| Crystal | Case | Functional | Remark | Shortest O–Al bond [Å] | d_max(O–Al) [Å] | O–B bond length to the adsorbate [Å] |
|---|---|---|---|---|---|---|
| clean amorphous Al2O3 surface | surface O atom (bonded to 2 Al, and to B of the adsorbate; 0.2 Å above the adsorbate-free surface's top heavy atom; one of 2 alike) beside reacted BCl3 (split into BCl2 (on Al and O) and Cl (on Al)), adsorption density 0.90 nm⁻² | r²SCAN+rVV10 | one small patch, and a learned potential made the glass; other products may be lower | 1.80 | 1.91 | 1.47 |